First-principles data

reaction Ru(C2H5)Cp(CO)2* + O* → Ru(C2H4)Cp(CO)2* + OH* on Ru(10-11) by r2SCAN+rVV10//rev-vdW-DF2 (remark: this method puts whole depositions too far uphill; a ligand is bound by another atom than usual; an adsorbate's ring lies on the surface, and has nearly left its metal) → reaction energy at infinite separation of the adsorbed species -1.21 eV